Y₂Au₃In [Fmmm]
functional: DFT-r2SCAN
formation energy from the elements: -0.8 eV/atom